First-principles data

Q: What does r2SCAN+rVV10 give for the reaction Si-H + HCl → Si-Cl + H2 of one molecule with one Si-H bond in hydrogenated amorphous silicon carbonitride (a-SiCN:H, 21 at.% H, Si46N32C26H28 cell) (at one 1.49 Å bond picked for a low transition state, with the attacked Si bonded to 1 H and 3 C, and the leaving H to 1 Si) (remark: the glass is a bond-switching model; this glass's gap and easiest reactions may be those of defects)?
A: The zero-point correction to the energy of the molecule beside the bond before it reacts (relative to the free gas and the empty glass) is 0.04 eV, the zero-point correction to the transition-state energy (relative to the free gas and the empty glass) is 0.01 eV and the zero-point correction to the reaction energy (from the free gas and the empty glass, with the by-product removed to the gas) is -0.10 eV.

Task: estimate the r2SCAN+rVV10 result for the reaction Al-O + HBr → Al-Br + H-O of one molecule with one Al-O bond in non-crystalline Al2SiO5 (at one 2.09 Å bond picked for a low transition state, with the attacked Al bonded to 5 O, and the leaving O to 1 Si and 2 Al at angles of 92° and 132° to the bond) (remark: a learned potential made the glass).
Answer: zero-point correction to the energy of the molecule beside the bond before it reacts (relative to the free gas and the empty glass) 0.05 eV, zero-point correction to the transition-state energy (relative to the free gas and the empty glass) 0.01 eV and zero-point correction to the reaction energy (from the free gas and the empty glass) 0.16 eV

Q: What does r2SCAN+rVV10 give for the reaction Ti-O + H2 → Ti-H + H-O of one molecule with one Ti-O bond in amorphous SrTiO3 (at one 1.74 Å bond picked as typical, with the attacked Ti bonded to 5 O, and the leaving O to 1 Ti and 3 Sr at angles of 111°, 127° and 142° to the bond) (remark: a learned potential made the glass; other bonds change too)?
A: The zero-point correction to the energy of the molecule beside the bond before it reacts (relative to the free gas and the empty glass) is 0.17 eV.

Q: What does r2SCAN+rVV10 give for the reaction Si-O + NH3 → Si-NH2 + H-O of one molecule with one Si-O bond in densified amorphous SiO2 (at one 1.64 Å bond picked for a low transition state, with the attacked Si bonded to 4 O, and the leaving O to 2 Si at an angle of 122° to the bond) (remark: the glass is a bond-switching model)?
A: The zero-point correction to the energy of the molecule beside the bond before it reacts (relative to the free gas and the empty glass) is 0.14 eV, the zero-point correction to the transition-state energy (relative to the free gas and the empty glass) is 0.01 eV and the zero-point correction to the reaction energy (from the free gas and the empty glass) is 0.08 eV.

Task: estimate the r2SCAN+rVV10 result for the reaction Si-O + NH3 → Si-NH2 + H-O of one molecule with one Si-O bond in amorphous SiOₓ with x = 1.5 (modelled as Si44O66) (at one 1.62 Å bond picked as typical, with the attacked Si bonded to 3 O and 1 Si, and the leaving O to 2 Si at an angle of 150° to the bond) (remark: the glass is a bond-switching model).
Answer: zero-point correction to the energy of the molecule beside the bond before it reacts (relative to the free gas and the empty glass) 0.05 eV and zero-point correction to the transition-state energy (relative to the free gas and the empty glass) 0.02 eV